Computed values

formula, symmetry, case, method, remark, result
an isolated pair of neutral Ar and W atoms, -, lowest electronic state found, scalar-relativistic r2SCAN, -, HOMO eigenvalue at an interatomic distance of 0.7 Å -4.91 eV; HOMO eigenvalue at an interatomic distance of 0.8 Å -5.26 eV; HOMO eigenvalue at an interatomic distance of 0.9 Å -4.80 eV; HOMO eigenvalue at an interatomic distance of 1 Å -4.47 eV; HOMO eigenvalue at an interatomic distance of 1.1 Å -4.42 eV; HOMO eigenvalue at an interatomic distance of 1.2 Å -4.02 eV
L12 Cu3Au, Pm-3m, r2SCAN structure, r2SCAN, -, average carrier speed at the Fermi level 10.8 ×10⁵ m/s
gaseous CHF2Br⁺, -, "doublet, cation of: bromodifluoromethane", ωB97X-D3(BJ), -, θ(F–C–H) 118 degrees
CH3CH2OH adsorbed on W(110), -, -, rev-vdW-DF2, this method missed its lab check, "surface binding energy of the adsorbate, Eb (negative if bound) -0.97 eV; ΔEf (vs. CH4(g), H2O(g), H2(g)) 0.70 eV"
"initially bare Mo(100), after adsorbing 5.1 Cl per nm²", -, "removal of one surface atom as Mo(g), 0.79 nm² cell", rev-vdW-DF2//r2SCAN+rVV10, "not checked against measurements; a rebuilt layer, which a real surface needn't reach; an upper bound; r2SCAN+rVV10's magnetism here may be an artefact", "removal energy at the easiest site found, with any ligands taken from the surface 7.51 eV"
reaction FeI3(g) → FeI2(g) + I(g), -, -, B2GP-PLYP-D3(BJ)//ωB97X-D3(BJ), not checked against measurements, 0 K bond dissociation energy 1.22 eV
a (100) superlattice of rutile TiO2 and ZrO2, -, "2 and 1 cation planes in turn, stress-free, space group Pnn2", r2SCAN+rVV10, not checked against measurements; the rutile cell can't hold a distortion that may lower it, Zr effective coordination number 6; largest deviation of Zr from its ideal lattice site 0.01 Å; largest deviation of O from its ideal lattice site 0.10 Å
bcc W(110) / 7 atomic planes of Ta-terminated rock-salt TaN(111) / fcc Cu(111) junction, -, "listed from the bottom up, matched at 10:9:12 surface cells, strained by up to 4.1%, each crystal's close-packed rows turned from the last one's by 0° then 29°", r2SCAN, an idealized interface; a lower structure may exist, net Bader charge per unit area of the lower W -2.8 e/nm²; areal Bader charge density of the TaN 6.6 e/nm²; areal Bader charge density of the top Cu -3.8 e/nm²
OH-terminated α-cristobalite SiO2(101) bearing 4.9 single Si–OH groups per square nanometer, -, "O atom (bonded to V; accepting an H bond from O) of intact adsorbed VOCl3, coverage 0.61 per nm²", PBEsol ΔSCF on r2SCAN+rVV10 geometries, "its lab check passed, but had no case like this", "O 1s BE (vs. E_vac of the adsorbate-free surface, one-point calibration to experiment) 537.57 eV; O 1s CLS relative to the substrate component -0.37 eV"
wurtzite AlN, P63mc, "Ru on Al's site, charge +1, no free-carrier scattering, 1e20 defects/cm³, averaged over directions", PBEsol (partly with r2SCAN force constants) + T-matrix and Boltzmann transport, "the same calculation in r2SCAN missed its lab check on dopants that give free carriers; the defect's scattering is probably a little low; from a small supercell, whose images affect the defect strongly", lattice thermal conductivity at 300 K with a boundary scattering length of 20 nm 27.5 W m-1 K-1; lattice thermal conductivity at 300 K with a boundary scattering length of 100 nm 54.3 W m-1 K-1; lattice thermal conductivity at 300 K with a boundary scattering length of 1000 nm 81.0 W m-1 K-1
substitutional C on the N site at the 180° domain wall lying in the (10-10) plane of wurtzite AlN, -, "the zigzag inversion boundary IDB*, charge -1, one defect per 93 Å² of wall", r2SCAN+rVV10, "not checked against measurements; uncorrected for its images' field, which can attract the wall", "defect–wall interaction energy, with attraction counted as positive 0.034 eV; energy difference between the two domains (absolute value) 0.000 eV"
RP Sr2TiO4, -, "(001) film clamped to the lattice of SrRuO3, space group I4/mmm", PBEsol, not checked against measurements, energy cost of straining the stress-free cell 8.2 meV per formula unit; mean in-plane stress σ∥ (tension positive) 1.9 GPa; applied biaxial strain (positive for tension) 0.72 %